At the r²SCAN+rVV10 level, the (110) surface of HgCdGeS$_{4}$ (Pc, no. 7) shows an electron affinity (semilocal DFT) of 4.35 eV and a semi-local DFT ionization potential (IP) of 6.38 eV. According to r²SCAN+rVV10, the (010) surface of BeNiF$_{6}$ (P2$_{1}$/c, no. 14) has an electron affinity (semilocal DFT) of 8.20 eV and a semi-local DFT ionization potential (IP) of 9.62 eV. According to r²SCAN+rVV10, the (010) surface of MgRu$_{3}$Os$_{3}$Al$_{2}$Si$_{7}$ (P$\bar{1}$, no. 2) has an electron affinity (semilocal DFT) of 4.21 eV and a semi-local DFT ionization potential (IP) of 4.47 eV. At the DFT (r2SCAN) level, the (001) surface of barium disilicate (C2/c, no. 15) shows an electron affinity (semilocal DFT) of -0.26 eV and a semi-local DFT ionization potential (IP) of 5.22 eV. According to r²SCAN+rVV10, the (0001) surface of Bi2Ge2S5 (P-3m1) (remark: the crystal distorts in a learned potential) has an electron affinity (semilocal DFT) of 5.03 eV and a semi-local DFT ionization potential (IP) of 5.74 eV. According to r²SCAN+rVV10, the (0001) surface of Bi$_{2}$Mn(TeO$_{6}$)(SeO$_{4}$)$_{2}$ (P$\bar{3}$1c, no. 163) has an electron affinity (semilocal DFT) of 7.29 eV and a semi-local DFT ionization potential (IP) of 9.62 eV. According to r²SCAN+rVV10, the (111) surface of Pb$_{2}$Hf$_{2}$Ge$_{11}$O$_{30}$ (C2/m, no. 12) has an electron affinity (semilocal DFT) of 6.29 eV and a semi-local DFT ionization potential (IP) of 7.91 eV. At the DFT (r2SCAN) level, the (10$\bar{1}$) surface of thulium hafnate (P1, no. 1) (remark: from the mean of two faces 1.9 eV apart; a learned potential puts a cut that couldn't be used 0.32 J/m² lower; 4f levels left out) shows an electron affinity (semilocal DFT) of 1.05 eV and a semi-local DFT ionization potential (IP) of 5.57 eV.